{"formula": "AlInGaP3", "sg": "Pc", "case": "2 + 2 superlattice", "xc": "PBEsol", "average distance from In to its 4 nearest neighbors [Å]": 2.515, "average distance from Al to its 4 nearest neighbors [Å]": 2.366}